DFT results

crystal, space group, system, functional, remark, volume per atom [Å^3/atom]
MgGeAs2, I-42d, at 4.5 GPa, PBEsol, -, 22.9
Pb5Hg2S6Se, #44, -, PET-OMat-S (machine-learned potential), -, 34.1
NbVO5, P4/nmm, at 3 GPa, HSE06, -, 13.0
ZrGaAl, #51, -, PBEsol, doubtful: it relaxed to a cell whose proportions differ from the given one's by over 8%, 17.4